{"formula": "amorphous InGaZnO4 with a low mass density of 4.75 g cm⁻³", "case": "O atom (bonded to 2 In, 1 Ga and 1 Zn; 3.03 Å from the defect) at an O vacancy (charge 0; the missing O was bonded to 2 In and 1 Ga; nearest metals Ga at 1.9 Å, In at 1.9 Å, In at 2.4 Å, Zn at 3.3 Å and Zn at 3.4 Å)", "xc": "r2SCAN meta-GGA", "remark": "not checked against measurements; a learned potential made the glass; the structure isn't a minimum in HSE06; with the core hole its sign may differ", "initial-state O 1s binding-energy shift (relative to its element's mean in the defect-free film) [eV]": 0.34, "initial-state O 1s binding-energy shift (relative to the same atom without the defect) [eV]": -0.03}
{"formula": "polar orthorhombic (Pca21) Hf0.5Zr0.5O2 with Be on 3.12% of the cation sites and compensating vacancies on 1.56% of the O sites", "case": "(001) film at -2% biaxial strain, one quasi-random Zr16Hf15BeO63 cell, single domain, axis 1 the long one and 3 along the polarization as counted from fluorite", "xc": "r²SCAN+rVV10", "remark": "not checked against measurements; functionals disagree widely", "piezoelectric constant d33,f of a clamped film (along its normal) [pm/V]": -2.44}
{"formula": "beta-Si3N4", "sg": "P63/m", "case": "Si(N)-Va(N) associate, on the N site with 3 Si neighbours at a mean 1.74 Å and the N site with 3 Si neighbours at a mean 1.74 Å, net spin 0 μB at charge -2 and 1 μB at charge -3", "xc": "HSE06 + one-dimensional multiphonon theory", "remark": "the repulsion is overstated; such values missed their lab check badly, and real capture can be far faster", "direct multiphonon capture cross-section at 300 K (electron capture at charge -2) [cm²]": 3.3e-20, "direct multiphonon capture cross-section at 150 K (electron capture at charge -2) [cm²]": 9.2e-22, "direct multiphonon capture cross-section at 450 K (electron capture at charge -2) [cm²]": 1.8e-19, "direct multiphonon capture coefficient at 300 K (electron capture at charge -2) [cm³/s]": 4.6e-13, "activation energy of the capture cross-section near 300 K (electron capture at charge -2) [eV]": 0.12}
{"formula": "ferroelectric LiTaO3", "sg": "R3c", "case": "Mo on Li's site", "xc": "HSE06 hybrid DFT", "remark": "less sure for a partly filled d or f shell; an unsure finite-size correction; the host's gap is unsure", "transition level above valence band (+5/+4) [eV]": 2.31, "transition level below conduction band (+5/+4) [eV]": 3.17}
{"formula": "NO adsorbate layer on Si-terminated IrSi(011), indexed with b < a < c", "case": "1.57 nm² cell", "xc": "optB88-vdW//rev-vdW-DF2", "remark": "not checked against measurements; lies above a mixture of thinner and denser layers in rev-vdW-DF2", "mean adsorption energy per adsorbate (negative if bound) (5.1 per nm²) [eV]": -1.69}
{"formula": "reaction of HF with Sn(OH)3–OSn(OH)3 (model compound for SnO2) that cleaves the Sn–O linkage in aqueous solution", "case": "2 further explicit waters, etchant at 1 mol/L, an alternative to the lowest path found, a path on which the metal first binds the new group", "xc": "r²SCAN-D4/SMD//B3LYP-D4", "remark": "this method missed its lab check; the metal has fewer neighbors than in many solids, so may react far more easily than its film; the metal may hold too few waters; ωB97M-V's barriers on metals are below measured ones; forms with a further bridge, which can be much lower, were left out", "Gibbs energy barrier at 25 °C (largest rise from the reactants or any minimum reached first) [kJ/mol]": 46.9}
{"formula": "the gas-phase ion-pair formation e⁻ + BHFCl → BFCl⁺ + H⁻ + e⁻", "xc": "PBE0-D3(BJ)//ωB97X-D3(BJ)", "remark": "not checked against measurements", "thermochemical threshold energy at 0 K [eV]": 11.73}
{"formula": "gas-phase reaction Ge(NMe2)4 + H2O → Ge(NMe2)3(OH) + HNMe2", "xc": "transition-state theory on ωB97M-V//PBE0-D3(BJ)", "remark": "not checked against measurements; the barrier from the reactants' complex may be much higher", "log10 of the rate per molecule in s⁻¹ under 100 Pa of the co-reactant (200 °C)": -5.6, "log10 of the rate per molecule in s⁻¹ under 100 Pa of the co-reactant (300 °C)": -4.1, "log10 of the rate per molecule in s⁻¹ under 100 Pa of the co-reactant (400 °C)": -3.1}